DFT results

Formula, Symmetry, Method, Worst-axis ρ0λ [×10⁻¹⁶ Ω m²]
Sr2Zn4Sn3Ge, P-4m2, r2SCAN, 109